Computed values

[Fe(C2F3O2)(H2O)5]²⁺(aq), octahedral, sextet, ligand bound by 1 carboxyl O; ligand, in any protonation state: trifluoroacetate by B3LYP-D4/C-PCM with no outer waters -> highest ν_harm 3796 cm-1
water-solvated [Ru(NO3)(OH)(H2O)4] complex, octahedral, singlet, ligand bound by 1 O; ligand, in any protonation state: nitrate by B3LYP-D4/C-PCM with no outer waters -> highest ν_harm 3801 cm-1
[Cr(OH)(H2O)4]+ in water, square pyramidal, quintet by B3LYP-D4/C-PCM with no outer waters -> highest ν_harm 3835 cm-1
aqueous C2H4O7P2⁴⁻, singlet, protonated at alcohol O; ligand, in any protonation state: 1-hydroxyethane-1,1-diphosphonate by B3LYP-D4/C-PCM with no outer waters -> highest ν_harm 3615 cm-1
water-solvated [MoO(H2O2)(O2)2(H2O)] complex, roughly pentagonal bipyramidal, singlet, ligand bound by 4 O and 1 OH, protonated at O and coordinated O; ligand, in any protonation state: peroxide by B3LYP-D4/C-PCM with no outer waters -> highest ν_harm 3734 cm-1
aqueous [PtCl4(OH)2]²⁻, octahedral, singlet by B3LYP-D4/C-PCM with no outer waters -> highest ν_harm 3763 cm-1
aqueous [Hf(C2H3O2)2(OH)2(H2O)2], pentagonal bipyramidal, singlet, ligand bound by 3 carboxyl O; ligand, in any protonation state: acetate by B3LYP-D4/C-PCM with no outer waters -> highest ν_harm 3838 cm-1
[Bi(C2H3N3)(OH)(H2O)4]²⁺(aq), pentagonal pyramidal, singlet, ligand bound by 1 ring N, protonated at ring N; ligand, in any protonation state: 1,2,4-triazole by B3LYP-D4/C-PCM with no outer waters -> highest ν_harm 3820 cm-1
water-solvated [Ti(C4H3O5)(OH)(H2O)2] complex, distorted octahedral, singlet, ligand bound by 1 alcohol O and 2 carboxyl O; ligand, in any protonation state: L-malate by B3LYP-D4/C-PCM with no outer waters -> highest ν_harm 3820 cm-1
[FeCl3(OH)]2− in water, tetrahedral, quintet by B3LYP-D4/C-PCM with no outer waters -> highest ν_harm 3798 cm-1
water-solvated [Hf(CO3)(OH)2(H2O)3] complex, pentagonal bipyramidal, singlet, ligand bound by 2 O; ligand, in any protonation state: carbonate by B3LYP-D4/C-PCM with no outer waters -> highest ν_harm 3864 cm-1
[Ti(NH2O)(OH)(H2O)4]²⁺(aq), distorted pentagonal bipyramidal, singlet, ligand bound by 1 O on N and 1 amine N; ligand, in any protonation state: hydroxylamine by B3LYP-D4/C-PCM with no outer waters -> highest ν_harm 3813 cm-1
aqueous SO3²⁻, singlet; ligand, in any protonation state: sulfite by B3LYP-D4/C-PCM with no outer waters -> highest ν_harm 902 cm-1
water-solvated [Co(C6H6O7)(H2O)3] complex, octahedral, quartet, ligand bound by 1 alcohol OH and 2 carboxyl O, protonated at carboxyl O and coordinated alcohol O; ligand, in any protonation state: citrate by B3LYP-D4/C-PCM with no outer waters -> highest ν_harm 3829 cm-1
aqueous [V(OH)3(H2O)3], octahedral, triplet by B3LYP-D4/C-PCM with no outer waters -> highest ν_harm 3841 cm-1
[Mg(NO3)(H2O)5]+ in water, octahedral, singlet, ligand bound by 1 O; ligand, in any protonation state: nitrate by B3LYP-D4/C-PCM with no outer waters -> highest ν_harm 3843 cm-1
water-solvated [Si(C6H5O3)(OH)3] complex, tetrahedral, singlet, ligand bound by 1 phenolic O; ligand, in any protonation state: maltolate by B3LYP-D4/C-PCM with no outer waters -> highest ν_harm 3824 cm-1
[RuF3(OH)2(H2O)]− in water, octahedral coordination, spin triplet by B3LYP-D4/C-PCM with no outer waters -> highest ν_harm 3801 cm-1
[OsO4(OH)2]2− in water, geometry: distorted octahedral, multiplicity: 1 by B3LYP-D4/C-PCM with no outer waters -> highest ν_harm 3794 cm-1
aqueous C9H6NO⁻, singlet; ligand, in any protonation state: 8-hydroxyquinolinate by B3LYP-D4/C-PCM with no outer waters -> highest ν_harm 3201 cm-1
water-solvated [Zr(C2H3O2)2(OH)2(H2O)] complex, distorted pentagonal bipyramidal, singlet, ligand bound by 4 carboxyl O; ligand, in any protonation state: acetate by B3LYP-D4/C-PCM with no outer waters -> highest ν_harm 3834 cm-1
[Cu(C3H4N2)(H2O)4]²⁺(aq), square pyramidal, doublet, ligand bound by 1 ring N, protonated at ring N; ligand, in any protonation state: imidazole by B3LYP-D4/C-PCM with no outer waters -> highest ν_harm 3833 cm-1
[Au(C3H4N2)(H2O)3]³⁺(aq), square planar, singlet, ligand bound by 1 ring N, protonated at ring N; ligand, in any protonation state: pyrazole by B3LYP-D4/C-PCM with no outer waters -> highest ν_harm 3695 cm-1
[WO2F2(OH)2]2− in water, geometry: distorted octahedral, multiplicity: 1 by B3LYP-D4/C-PCM with no outer waters -> highest ν_harm 3797 cm-1
[TiO(C3H4O4)(H2O)4]²⁺(aq), distorted octahedral, singlet, ligand bound by 1 carboxyl O, protonated at carboxyl O ×2; ligand, in any protonation state: malonate by B3LYP-D4/C-PCM with no outer waters -> highest ν_harm 3809 cm-1
[Fe(CH3S)(H2O)5]²⁺(aq), octahedral, sextet, ligand bound by 1 thiol S; ligand, in any protonation state: methanethiolate by B3LYP-D4/C-PCM with no outer waters (remark: a ligand is largely a radical, so the oxidation state is only formal) -> highest ν_harm 3822 cm-1
aqueous [Pd(NH3)2(OH)(H2O)]⁺, square planar, singlet by B3LYP-D4/C-PCM with no outer waters -> highest ν_harm 3798 cm-1
[Y(H2PO4)(H2O)7]²⁺(aq), square antiprismatic, singlet, ligand bound by 1 phosphoryl O, protonated at phosphoryl O ×2; ligand, in any protonation state: phosphate by B3LYP-D4/C-PCM with no outer waters -> highest ν_harm 3834 cm-1
[RuF(OH)4(H2O)]− in water, octahedral coordination, spin triplet by B3LYP-D4/C-PCM with no outer waters -> highest ν_harm 3803 cm-1
water-solvated [Zr(CH4N2O)(OH)4(H2O)] complex, distorted octahedral, singlet, ligand bound by 1 carbonyl O; ligand, in any protonation state: urea by B3LYP-D4/C-PCM with no outer waters -> highest ν_harm 3848 cm-1
[Co(C4H13N3)(H2O)3]²⁺(aq), octahedral, quartet, ligand bound by 3 amine N; ligand, in any protonation state: diethylenetriamine by B3LYP-D4/C-PCM with no outer waters -> highest ν_harm 3835 cm-1
[Hf(C4H3O6)(OH)2(H2O)]− in water, distorted octahedral, singlet, ligand bound by 1 alcohol O and 2 carboxyl O, protonated at alcohol O; ligand, in any protonation state: L-tartrate by B3LYP-D4/C-PCM with no outer waters -> highest ν_harm 3851 cm-1